We ran TASK on interstitial H near the interface of amorphous La2O3 on amorphous SiO2 (1.6 Å into the amorphous La2O3 from interface 2, bonded to 1 La + 1 O at charge +1, bonded to 4 La at charge -1) (remark: one site in one model; shallow levels aren't counted; includes a wider rearrangement of the stack; its depth differs with its charge) and found that its preferred charge state for a Fermi level at the valence band top of amorphous La2O3 is 1 e and its charge state of lowest formation energy at the conduction band minimum of amorphous La2O3 is -1 e.